First-principles data

1. zinc-blende SiGe [F-43m], interstitial H next to interstitial O, an ordered alloy, net spin 0 μB at charge +1 and 1 μB at charge 0, in a metastable form at charge +1: r²SCAN (remark: one charge is never the lowest (negative U); such energies were too low in their lab check) vertical emission energy for radiative electron capture at charge state +1 0.11 eV, vertical optical transition energy for hole ionization at q = +1 0.66 eV
2. clean W(110), surface W atom (bonded to 10 W, and to S of the adsorbate; 0.1 Å above the adsorbate-free surface's top heavy atom; one of 2 alike) beside intact adsorbed H2S, 0.88 nm⁻² coverage: PBEsol ΔSCF on r²SCAN+rVV10 geometries (remark: its lab check passed, but had no case like this; at best metastable, as a reacted form is lower) W 4f7/2 BE (vs. E$_{F}$, one-point calibration to experiment) 31.21 eV, binding energy offset of the tungsten 4f7/2 photoemission peak from the substrate's own peak -0.18 eV
3. polar orthorhombic HfO$_{2}$ (space group Pca2_1) with 9.38% of the cations replaced by Y and 9.38% by V, zero stress, single Hf$_{26}$Y$_{3}$V$_{3}$O$_{64}$ SQS, single domain, axis 1 ∥ long axis, axis 3 ∥ P (fluorite reference): LDA (remark: not checked against measurements) elastic constant C$_{11}$ 316 GPa, elastic constant C$_{22}$ 362 GPa, elastic constant C$_{33}$ 366 GPa, elastic constant C$_{23}$ 133 GPa, elastic constant C$_{13}$ 103 GPa, elastic constant C$_{12}$ 119 GPa
4. fluorinated anatase TiO$_{2}$(101) surface with terminal and bridging F densities of 5.2 and 5.2 nm⁻², etch step *TiF2 + HCl(g) → *TiF2-Cl + H (on 1 O) (HCl splitting its H-Cl bond), simulation box with 1.16 nm² in-plane area: r²SCAN+rVV10 Ti-Cl distance at the transition state (a bond that the reaction forms) 2.54 Å, scissile Cl–H bond length in the transition structure 1.58 Å, lower limit on the imaginary-mode frequency ν$_{i}$ at the saddle point 365 cm-1
5. reaction MoO2(acac)2* → MoO2(acac)* + acac* on Mo(321) precovered with 16.2 B per nm², 1.67 nm² cell, acac: acetylacetonate: optB88-vdW//rev-vdW-DF2 (remark: the same calculation in rev-vdW-DF2 missed its lab check on clean surfaces' barriers; the barrier may be too high, as the path starts above the reactants' lowest state) activation barrier relative to the adsorbed reactant 1.49 eV, transition-state level on the energy profile, with the gas-phase reactant as zero -2.85 eV
6. SiH$_{2}$I$_{2}$ adsorbed on single-layer WSe$_{2}$ without a substrate, molecularly adsorbed at 0.66 per nm²: r²SCAN+rVV10 (remark: not checked against measurements) E$_{slab}$+ads − E$_{slab}$ − E$_{ads}$,free -0.43 eV
7. HfO2 [Pca21], Al on Hf's site next to Al on Hf's site, charge -1, spin 1/2, about C1 symmetry, nucleus: Hf with 7 O at 2.03 to 2.30 Å, 2.2 Å from the atom with the most spin: HSE06 (remark: this charge is never the stable one; the electron may be partly the host's own) net spin within the atom's Voronoi cell -0.007 electrons, integrated d spin density inside the atomic PAW sphere -0.007 electrons
8. the aqueous cleavage of the Si-O bond of Si(OH)3-OC2H5 (a cluster model of deposited SiO2) by OH⁻, 3 further explicit waters, etchant at 1 mol/L, associative path: r²SCAN-D4/SMD//B3LYP-D4 (remark: this method missed its lab check) relative Gibbs energy of the pre-reactive complex (25 °C, separated reactants as zero) -14.5 kJ/mol, Gibbs free energy change at 25 °C from the separated reactants to transition state 1 (Si-O bond-forming step) 34.9 kJ/mol, free energy of the adduct intermediate relative to the isolated reactants at 25 °C 13.0 kJ/mol, G$_{rel}$(TS2) at 25 °C (Si–O bond rupture, isolated reactants = 0) 28.6 kJ/mol, G$_{rel}$ of the product complex (25 °C, reference: infinitely separated reactants) -20.0 kJ/mol
9. gaseous CrCp, name: (cyclopentadienyl)chromium: binary-encounter-Bethe (BEB) theory on G0W0 levels//ωB97X-D3(BJ) (remark: not checked against measurements) Maxwellian electron-impact ionization rate coefficient at T$_{e}$ = 2 eV 1.6e-15 m³/s, Maxwellian electron-impact ionization rate coefficient at T$_{e}$ = 3 eV 7.9e-15 m³/s, Maxwellian electron-impact ionization rate coefficient at T$_{e}$ = 5 eV 3.6e-14 m³/s, Maxwellian electron-impact ionization rate coefficient at T$_{e}$ = 10 eV 1.5e-13 m³/s
10. amorphous SiO$_{2}$ surface with OH at an areal density of 4.1 nm⁻², C atom (in C4H10AlO; bonded to 3 H and Al) of the adsorbed product of the step O-H* + AlMe2(OiPr) → O-AlMe(OiPr)* + CH4, 0.69 nm⁻² coverage: PBEsol ΔSCF on r²SCAN+rVV10 geometries (remark: its lab check passed, but had no case like this; one small patch, and a learned potential made the glass; the surface is metastable, as it has a lower form; the product may have lower forms) C 1s binding energy (referenced to the vacuum level of the adsorbate-free surface, calibrated to one measured line) 289.21 eV
11. the reaction Mo(CO)3* → Mo(CO)2* + CO* on Mo/Si-terminated tetragonal MoSi2(110): harmonic transition-state theory on RPBE//rev-vdW-DF2 (remark: no saddle, and the path may rise further) lg(k$_{fwd}$/s⁻¹) at 200 °C 9.2, lg(k$_{fwd}$/s⁻¹) at 300 °C 10.0, lg(k$_{fwd}$/s⁻¹) at 400 °C 10.6, common logarithm of the rate constant of the back reaction in s⁻¹ per site, at 300 °C and unit coverages 5.3
12. amorphous mixed oxide of indium, gallium and zinc in the atomic proportions 2:3:1, O atom (bonded to 2 Ga and 1 Zn; 3.19 Å from the defect) at an O vacancy (charge +2; the missing O was bonded to 2 Ga and 1 Zn; nearest metals Ga at 1.7 Å, Ga at 2.3 Å, Zn at 2.5 Å, Ga at 3.4 Å and Zn at 3.7 Å): LAK on r²SCAN geometries (remark: such values missed their lab check; a learned potential made the glass; includes a lasting rearrangement of the glass) ¹⁷O quadrupolar coupling constant C_Q 5.36 MHz
13. polar Pca2_1 Hf$_{0.5}$Zr$_{0.5}$O$_{2}$(001) slab between the Ti faces of two TiN(111) electrodes shorted together, film: 8 cation layers of ordered alloy, electrodes: rock-salt TiN strained to film, model: abrupt and single-domain, P reference: cubic fluorite, top interface: 1/2 N added per outermost cation, P direction: toward top: LDA on r²SCAN+rVV10 geometries (remark: the same calculation in HSE06 missed its lab check; a band edge is near the Fermi level in r2SCAN+rVV10, so carriers may spill into the film; electrons in the film probably pin an interface's barrier) φ$_{Bn}$ at the interface where P points from the film into the electrode 0.23 eV
14. interstitial Zn in amorphous WO$_{3}$, electron chemical potential at midgap: r²SCAN (remark: not checked against measurements; a learned potential made the glass) energetically favoured charge state 2 e
15. clean Au(111), surface Au atom (bonded to 9 Au, and to C of the adsorbate; 0.2 Å above the adsorbate-free surface's top heavy atom) beside the adsorbed product of the step AlMe3 → AlMe2* + Me*, 0.86 nm⁻² coverage: PBEsol ΔSCF on r²SCAN+rVV10 geometries (remark: its lab check passed, but had no case like this; the real surface's full reconstruction is left out; the product may have lower forms) Au 4f7/2 BE (vs. E$_{F}$, one-point calibration to experiment) 83.93 eV, binding energy offset of the gold 4f7/2 photoemission peak from the substrate's own peak -0.01 eV
16. clean Al(111), F atom (bonded to Mo; F-Mo 1.86 Å; one of 2 alike) of intact adsorbed MoF6, 0.91 nm⁻² coverage: r²SCAN ΔSCF on r²SCAN+rVV10 geometries (remark: its lab check passed, but had no case like this; at best metastable, as a reacted form is lower; a charge-transfer final state, so the main line may lie higher) F 1s BE (vs. E$_{F}$, one-point calibration to experiment) 683.53 eV
17. amorphous mixed oxide of indium, gallium and zinc in the atomic proportions 3:2:1, O atom (bonded to 1 In and 2 Zn; 3.78 Å from the defect) at interstitial H (charge +1; as a hydroxyl; nearest metals Ga at 2.4 Å, Zn at 2.4 Å, Zn at 2.6 Å, In at 2.6 Å and In at 2.7 Å): HSE06 on r²SCAN geometries (remark: such values missed their lab check; a learned potential made the glass) ¹⁷O quadrupolar coupling constant C_Q 6.64 MHz
18. O vacancy in amorphous Sn–Zn–O with a cation ratio Sn:Zn of 1:2, site-averaged value: HISS (remark: a learned potential made the glass; not checked against measurements; some of its traps are shallow in r2SCAN, and may ionise in a larger cell) transition level ε(0/2+) measured down from the CBM 0.30 eV, E$_{C}$ − ε(+2/0) after any downhill hop in each charge state 0.22 eV, (+2/0) level depth below E$_{C}$, both charge states fixed at one site 0.49 eV
19. (100) surface of MgO, initially bare, where 8.5 O per nm² are each replaced by 2 F, recoil ejection of MgF from the surface, kick along the outward normal to the group MgF as a whole with ligands that it shared with its neighbours, which has 3 Mg-F, 1 Mg-O and 1 F-Mg bonds to the surface and whose Mg is outermost, 1.41 nm² cell at 0 K: PBEsol on r²SCAN geometries (remark: not checked against measurements) neutral MgF removal energy at frozen geometry 9.58 eV
20. InP [F-43m], Cd on In's site at the In core of the 30° Shockley partial, Burgers vector 1/6⟨112⟩, line along ⟨110⟩, glide plane (111), core structure: glide set, with its core atoms paired along the line, one defect per 16.7 Å of line: r²SCAN d$_{NN}$(Cd), bulk, q = -1 2.56 Å, Löwdin atomic charge on Cd in the bulk (q = -1) 1.30 e
21. In-Zn-O in the amorphous phase (In:Zn at. ratio 1:3), O atom (bonded to 2 In and 2 Zn at 1.89 to 2.19 Å), defect-free, melt-quenched sample 6: HSE06 on r²SCAN geometries (remark: such values missed their lab check; a learned potential made the glass) ¹⁷O quadrupolar coupling constant C_Q 0.65 MHz
22. gaseous NiHI, name: hydridoiodonickel: binary-encounter-Bethe (BEB) theory on G0W0 levels//ωB97X-D3(BJ) (remark: not checked against measurements) total cross section for ionization by electron impact at 70 eV 9.16 Å², total cross section for ionization by electron impact at 100 eV 8.77 Å², total cross section for ionization by electron impact at 200 eV 7.05 Å², total cross section for ionization by electron impact at 500 eV 4.36 Å², total cross section for ionization by electron impact at 1000 eV 2.74 Å²
23. β-Si$_{3}$N$_{4}$(0001) (6.0 NH$_{2}$/nm², 6.0 NH/nm²), C atom (in C5CrO5; bonded to O and Cr; one of 5 alike) of the adsorbed product of the step Cr(CO)6 → Cr(CO)5* + CO, 0.67 nm⁻² coverage: HSE06 ΔSCF on r²SCAN+rVV10 geometries (remark: not checked against measurements; the product may have lower forms; less sure, as electrons probably drifted into a level that the hole pulls down) XPS chemical shift of C 1s vs. C bonded to O and Cr in the free Cr(CO)$_{6}$ molecule -2.67 eV
24. otherwise adsorbate-free GaAs(110) slab with an applied in-plane strain of +1.5%, reaction CH3* + H* → CH4(g) (recombinative desorption) at two bonded surface atoms (Ga-CH3 and As-H), slab model with a 1.39 nm² lateral cell: transition-state theory on rev-vdW-DF2//r²SCAN+rVV10 (remark: r2SCAN+rVV10 missed its lab check on barriers; a higher saddle may lie on the way) log k (base 10, s⁻¹), 400 °C 2.4, log k (base 10, s⁻¹), 550 °C 4.4, log k (base 10, s⁻¹), 700 °C 5.8